DFT results

Si(111), with one CH3 on each top Si atom, recoil ejection of Si(CH3) from the surface, Si(CH3) group with 3 Si–Si bonds to the solid and its Si at 2.30 Å below the outermost atom, launched as a whole with 8.971 eV along the outward normal, 1.15 nm² surface cell, T = 0 K, single trajectory / r2SCAN molecular dynamics / restoring force on the Si(CH3) group at t = 8.43 fs 3.49 eV/Å / restoring force on the Si(CH3) group at t = 17.26 fs 4.84 eV/Å / restoring force on the Si(CH3) group at t = 29.26 fs 4.56 eV/Å / restoring force on the Si(CH3) group at t = 44.26 fs 2.34 eV/Å / restoring force on the Si(CH3) group at t = 65.26 fs 0.75 eV/Å / restoring force on the Si(CH3) group at t = 90.76 fs 0.30 eV/Å